Q: What does r2SCAN ΔSCF give for an O atom (bonded to 3 Zr at 2.10 to 2.17 Å; 3.0 Å into the amorphous ZrO2 from the electrode's outer plane) in a stack of amorphous ZrO2 between Pt(111) electrodes (remark: atoms' shifts narrowly missed their lab check; one small model of the interface; the oxide's binding energies are probably too high)?
A: The O 1s BE (vs. E$_F$, calibrated to one measured line) is 529.39 eV.

Q: What does PBEsol ΔSCF on r2SCAN+rVV10 geometries give for a surface O atom (bonded to H and Zr; accepting an H bond from N; 0.4 Å above the adsorbate-free surface's top heavy atom) beside intact adsorbed (3-aminopropyl)triethoxysilane on OH-terminated m-ZrO$_2$(-111) (4.5 bridging OH nm⁻²) (coverage 0.75 × 10¹⁴ cm⁻²) (remark: its lab check passed, but had no case like this; a bond of the surface opens)?
A: The O 1s core-level binding energy (CLBE, from the surface's pre-adsorption vacuum level, aligned to one measured peak) is 535.52 eV and the ΔBE(O 1s) vs. the substrate peak is 0.70 eV.

Task: estimate the PBEsol ΔSCF on r2SCAN+rVV10 geometries result for a surface O atom (bonded to H and Al; accepting an H bond from O, donating an H bond to O; level with the adsorbate-free surface's top heavy atom) beside intact adsorbed H2O on (3OH + H$_2$O)/AlN(0001) with one adsorbate on each top-layer Al (coverage 1.00 × 10¹⁴ cm⁻²) (remark: its lab check passed, but had no case like this; the slab has an unscreened polarization field; the surface is metastable, as it has a lower form; the slab's own field lowers the top's lines by roughly 0.55 eV against the substrate's).
Answer: O 1s core-level binding energy (CLBE, from the surface's pre-adsorption vacuum level, aligned to one measured peak) 536.46 eV

Q: What does r2SCAN ΔSCF on r2SCAN+rVV10 geometries give for a surface O atom (bonded to 3 W, and to Si of the adsorbate; 0.2 Å above the adsorbate-free surface's top heavy atom) beside reacted SiMe3Cl (split into C3H9Si (on O) and Cl (on W)) on W(110)-(2×1)-O (θ = 1/2, 3-fold hollow sites) (coverage 0.88 × 10¹⁴ cm⁻²) (remark: its lab check passed, but had no case like this; other products may be lower)?
A: The O 1s core-level binding energy relative to E$_F$ (calibrated against one experimental peak) is 531.67 eV.